First-principles data

Task: estimate the PBEsol ΔSCF on HSE06 geometries result for an Al atom (bonded to 4 O at 1.75 to 1.78 Å; 4.2 Å into the amorphous Al2O3 from the interface) in a stack of a-Al₂O₃ on a-InGa₃Zn₂O₈ (remark: atoms' shifts narrowly missed their lab check; one small model of the interface; the frozen core made Al's shifts 12% off in test molecules).
Answer: Al 2p binding energy shift relative to the average inside the amorphous Al₂O₃ -0.36 eV, Al 2p XPS shift (initial-state part, referenced to the average peak position inside the amorphous Al₂O₃ film) -0.43 eV and Al 2p final-state shift vs. the mean BE inside the a-Al₂O₃ layer 0.07 eV

Q: What does HSE06 ΔSCF on r2SCAN geometries give for the (Nᵢ + B(Al)) complex in AlN (charge -1, atom: Al with 5 N at 1.85 to 2.16 Å, 2.2 Å from the defect) (remark: such values missed their lab check, which had only other elements)?
A: The binding-energy shift of the Al 2p photoemission peak from its position in the defect-free material is -0.63 eV.

Task: estimate the PBEsol ΔSCF on HSE06 geometries result for an Al atom (bonded to 4 O at 1.76 to 1.81 Å; 3.1 Å from the defect's centre; 1.2 Å into the amorphous Al2O3 from the interface) at an O vacancy (charge 0; 2.0 Å into the amorphous Al2O3 from the interface) in a stack of amorphous Al2O3 on amorphous InGaZnO4 (remark: atoms' shifts narrowly missed their lab check; one small model of the interface; includes a wider rearrangement of the stack; the frozen core made Al's shifts 12% off in test molecules; not converged with the cell's size).
Answer: Al 2p binding energy shift relative to the average inside the defect-free amorphous Al₂O₃ 0.40 eV and initial-state term of the Al 2p XPS chemical shift, measured from the mean peak position within the amorphous Al₂O₃ layer of the model without the defect 0.48 eV

Q: What does HSE06 ΔSCF on r2SCAN geometries give for the P(Al) defect in alpha-Al₂O₃ (charge +2, atom: Al with 6 O at 1.81 to 2.03 Å, 2.7 Å from the defect) (remark: such values missed their lab check, which had only other elements)?
A: The binding-energy shift of the Al 2p photoemission peak from its position in the defect-free material is 1.00 eV.

Q: What does HSE06 ΔSCF give for an Al atom (bonded to 3 N at 1.81 to 1.82 Å; 2.4 Å from the defect's centre; 5.9 Å into the Al0.25Ga0.75N from the interface at the Ga face (0001) of Al0.25Ga0.75N) at an N vacancy (charge +3; 6.1 Å into the Al0.25Ga0.75N from the interface at the N face (000-1) of Al0.25Ga0.75N) in a stack of Al₂O₃ layer on the (0001) surface of Al₀.₂₅Ga₀.₇₅N (remark: atoms' shifts narrowly missed their lab check; one small model of the interface; the glass has partly ordered; the frozen core made Al's shifts 12% off in test molecules)?
A: The change in the same atom's Al 2p binding energy on introducing the defect is 1.94 eV.

Task: estimate the PBEsol ΔSCF on HSE06 geometries result for an Al atom (bonded to 5 O at 1.79 to 1.99 Å; 5.6 Å into the amorphous Al2O3 from the interface) in a stack of a-Al₂O₃ on a-SiO₂ (remark: atoms' shifts narrowly missed their lab check; one small model of the interface; the frozen core made Al's shifts 12% off in test molecules).
Answer: Al 2p binding energy shift relative to the average inside the amorphous Al₂O₃ 0.13 eV, Al 2p XPS shift (initial-state part, referenced to the average peak position inside the amorphous Al₂O₃ film) 0.16 eV and Al 2p final-state shift vs. the mean BE inside the a-Al₂O₃ layer -0.03 eV

Task: estimate the HSE06 ΔSCF result for an Al atom (bonded to 3 O at 1.78 to 1.83 Å and 1 Hf at 3.04 Å; 1.6 Å from the defect's centre; 0.2 Å into the amorphous HfO2 from the interface) at an O vacancy (charge 0; 1.7 Å into the amorphous HfO2 from the interface) in a stack of a-HfO₂ on a-Al₂O₃ (remark: atoms' shifts narrowly missed their lab check; one small model of the interface; the frozen core made Al's shifts 12% off in test molecules; the band offset between the layers probably has the wrong sign).
Answer: Al 2p binding energy shift relative to the average inside the defect-free amorphous Al₂O₃ -0.74 eV

Task: estimate the HSE06 ΔSCF result for an Al atom (bonded to 5 O at 1.79 to 1.94 Å; 2.3 Å from the defect's centre; 5.5 Å into the amorphous Al2O3 from the interface) at an O vacancy (charge 0; 4.2 Å into the amorphous Al2O3 from the interface) in a stack of a-Al₂O₃ on a-In₃GaZn₂O₈ (remark: atoms' shifts narrowly missed their lab check; one small model of the interface; the frozen core made Al's shifts 12% off in test molecules).
Answer: Al 2p binding energy shift relative to the average inside the defect-free amorphous Al₂O₃ -0.04 eV

Task: estimate the HSE06 ΔSCF result for an Al atom (bonded to 3 O at 1.79 to 1.86 Å and 1 Al at 2.69 Å; 1.6 Å from the defect's centre; 5.4 Å into the amorphous Al2O3 from the interface) at an O vacancy (charge 0; 5.8 Å into the amorphous Al2O3 from the interface) in a stack of Al₂O₃ on In₀.₅Ga₀.₅As(001) with cation termination (remark: atoms' shifts narrowly missed their lab check; one small model of the interface; the alloy is an ordered stand-in; the frozen core made Al's shifts 12% off in test molecules).
Answer: Al 2p binding energy shift relative to the average inside the defect-free amorphous Al₂O₃ -1.12 eV